First-principles data

Within TASK on r²SCAN geometries, the (11-20) prismatic stacking fault in CdS [P63mc, hexagonal] (displacement vector 1/2[1-101], one fault every 29 Å) (remark: not checked against measurements; a shift away from the gap comes only from the repetition) is found to have a calculated narrowing of the energy gap Eg of 0.054 eV, a ΔEv relative to the perfect crystal of 0.077 eV and a conduction band offset relative to the perfect crystal (positive upward) of 0.024 eV.
Within TASK on r²SCAN geometries, the (110) antiphase boundary in InAs [F-43m, cubic] (after in-plane rigid-body translation from the ideal structure, repeat period 30 Å) (remark: not checked against measurements) is found to have a calculated narrowing of the energy gap Eg of 0.389 eV, a ΔEv relative to the perfect crystal of 0.368 eV and a conduction band offset relative to the perfect crystal (positive upward) of -0.021 eV.
Within HSE06 on r²SCAN geometries, the three-layer twin on (111) in AlSb [F-43m, cubic] (both boundaries taken together, periodic images 54 Å apart) (remark: not checked against measurements) is found to have a calculated narrowing of the energy gap Eg of 0.019 eV, a ΔEv relative to the perfect crystal of 0.018 eV, a conduction band offset relative to the perfect crystal (positive upward) of -0.001 eV and a calculated energy gap Eg of the pristine crystal (no fault) of 1.767 eV.
Within r2SCAN meta-GGA, the CTB on (111) in ZnTe [F-43m, cubic] (rotational twin, periodic images 36 Å apart) (remark: not checked against measurements; a shift away from the gap comes only from the repetition) is found to have a calculated narrowing of the energy gap Eg of -0.001 eV, a ΔEv relative to the perfect crystal of 0.005 eV and a conduction band offset relative to the perfect crystal (positive upward) of 0.006 eV.
Within TASK on r²SCAN geometries, the CTB on (111) in BN [F-43m, cubic] (rotational twin, under 2% in-plane biaxial compression, one boundary per 36 Å) (remark: not checked against measurements; a shift away from the gap comes only from the repetition) is found to have a calculated narrowing of the energy gap Eg of -0.050 eV, a ΔEv relative to the perfect crystal of 0.014 eV and a conduction band offset relative to the perfect crystal (positive upward) of 0.064 eV.
The cubic stacking inclusion, four layers thick, on (0001) in GaAs [P63mc, hexagonal] (both boundaries taken together, periodic images 59 Å apart) was studied in TASK on r²SCAN geometries (remark: not checked against measurements; a shift away from the gap comes only from the repetition), where its calculated narrowing of the energy gap Eg equals 0.006 eV, its ΔEv relative to the perfect crystal equals -0.011 eV and its conduction band offset relative to the perfect crystal (positive upward) equals -0.016 eV.
Within HSE06 on r²SCAN geometries, the I2 stacking fault on (0001) in InP [P63mc] (repeated every 48 Å) (remark: a shift away from the gap comes only from the repetition) is found to have a calculated narrowing of the energy gap Eg of 0.013 eV, a ΔEv relative to the perfect crystal of -0.004 eV and a conduction band offset relative to the perfect crystal (positive upward) of -0.017 eV.
Within r2SCAN meta-GGA, the three-layer twin on (111) in Ge [Fd-3m, cubic] (both boundaries taken together, periodic images 59 Å apart) (remark: not checked against measurements; a shift away from the gap comes only from the repetition) is found to have a calculated narrowing of the energy gap Eg of 0.018 eV, a ΔEv relative to the perfect crystal of 0.032 eV and a conduction band offset relative to the perfect crystal (positive upward) of 0.013 eV.